Simulation summary

Crystal; Symmetry; Method; Remark; Mixing enthalpy with respect to P3m1 TiSi₃O₈ and P3m1 TiSn₃O₈ [meV atom⁻¹]
TiSn₂SiO₈; #156; PBEsol; doubtful: the cell and its end members may not have kept one structure; 8.533
TiSnSi2O8; P3m1; PBE+U; doubtful: the cell and its end members may not have kept one structure; 4.510